Within DFT (PBEsol), WNb (R-3m) is found to have a calculated E$_{g}$ of 0.00 eV. BiCd$_{2}$SbO$_{6}$ (R-3) was studied in DFT (LDA), where its calculated E$_{g}$ equals 2.28 eV. Within hybrid DFT (HSE06), HfSn$_{3}$SSe$_{7}$ (Cm) (+1% [010] uniaxial strain, lateral dimensions fixed) is found to have a calculated E$_{g}$ of 0.56 eV. Within WC, Ag$_{3}$PdSc$_{4}$ (P4/mmm) is found to have a calculated E$_{g}$ of 0.00 eV.